DFT results

When FeCo$_3$B$_4$ (space group Pmm2, No. 25) is calculated with DFT (LDA), the net magnetic moment is 0.04 μB/atom. When Sc$_6$WO$_{12}$ (space group R$\bar{3}$, No. 148) ((0001)-plane biaxial strain: -2.4%) is calculated with DSH, the theoretical band gap is 5.53 eV. When Rb$_2$TlScCl$_6$ (space group P4/mmm, No. 123) is calculated with rSCAN (remark: doubtful: it includes the strain energy of another functional's geometry), the formation energy is -1.93 eV/atom. We ran hybrid DFT (HSE06) on Li$_6$AsBi (space group P$\bar{6}$m2, No. 187) and found that its volume is 18.2 Å³/atom. We ran TASK on CaAlSbS (space group R3m, No. 160) (remark: doubtful) and found that its hole mass (harmonic mean over directions) is 0.306 m_e. When CaAgSn$_2$ (space group P4/nmm, No. 129) is calculated with hybrid DFT (HSE06), the lowest optical phonon at the zone centre (negative if imaginary) is 15.87 cm⁻¹. We ran PET-OMAD-S (machine-learned potential) on GePbC (space group I$\bar{4}$m2, No. 119) and found that its volume is 19.5 Å³/atom. We ran DFT (r2SCAN) on PtCo$_3$Ga$_4$ (space group R3, No. 146) (spin polarization neglected) and found that its lattice constant a is 6.619 Å, its lattice constant c is 8.102 Å, its density is 10.55 g/cm³ and its mean distance to the nearest neighbour is 2.403 Å. When Sn$_2$GeN (space group P6$_3$/mmc, No. 194) is calculated with DFT (r2SCAN), the formation energy is 0.53 eV/atom. We ran hybrid DFT (HSE06) on VCrPt$_6$ (space group P4/mmm, No. 123) ((001)-plane biaxial strain: -1.5%) (remark: doubtful: the cells may be in different spin or electronic states, so their differences needn't come from the stated change) and found that its density of states within about 0.2 eV of the Fermi level is 0.594 states/eV per atom, its spin polarisation near the Fermi level is 29.05 %, its largest spin moment on one atom is 3.491 μB and its energy relative to the unstrained cell is 5.548 meV/atom. We ran DFT (LDA) on Rh$_3$Co$_2$ (space group Cmmm, No. 65) and found that its density of states within about 0.2 eV of the Fermi level is 1.432 states/eV per atom, its spin polarisation near the Fermi level is 7.57 % and its largest spin moment on one atom is 1.600 μB. We ran r²SCAN+D3(BJ) on gray As (space group R-3m) (+2% uniaxial strain along [1-100]) and found that its energy relative to the unstrained cell is 2.414 meV/atom and its uniaxial stress, positive in tension is 1.905 GPa.